Calculated properties

Crystal & Symmetry & Case & Functional & Remark & Defect formation enthalpy ΔHf [eV] \\
\hline
Au5In3 & Cmcm & neutral interstitial hydrogen (H_{i}), supercell size: 32 atoms, chemical potential limit: Au-rich & vdW-DF-cx & doubtful: it includes the strain energy of another functional's geometry & 0.4 \\
KGeF2Cl & P21/m & neutral K interstitial, 40-atom cell, from the pure elements & DFT-HSE06 & doubtful: it includes the strain energy of another functional's geometry & 0.5 \\
K2Na3AuO4 & C2/m & neutral sodium vacancy defect (v_{Na}) (site 1 of 2), 30-atom supercell, elemental reference states & vdW-DF2 & doubtful: it includes the strain energy of another functional's geometry & 3.2 \\
Mg3Cd2HgTe6 & P3m1 & neutral cadmium-on-magnesium antisite (Cd_{Mg}) (site 3 of 3), 48-atom supercell, elemental reference states & DFT-r2SCAN & - & 1.0 \\
In3Ga3PSb5 & Cm & neutral interstitial hydrogen (H_{i}), 36-atom supercell, elemental reference states & r²SCAN+SOC & doubtful: the k-mesh, or the interpolation on it, may be too coarse & 1.2 \\
Ni4Ag3In3 & P-3m1 & neutral indium-on-silver antisite (In_{Ag}) (11-fold site), 30-atom supercell, elemental reference states & DFT (LDA) & doubtful: it includes the strain energy of another functional's geometry & -0.8 \\
Ca2HfPt4Ga3 & P-4m2 & neutral platinum vacancy defect (v_{Pt}) (site 1 of 3), 30-atom supercell, elemental reference states & DFT-PBEsol & - & 2.1 \\
ZrTi2Pt9 & P4/mmm & neutral Pt-on-Ti antisite, 24-atom cell, from the pure elements & DFT-HSE06 & doubtful: it includes the strain energy of another functional's geometry & 3.6 \\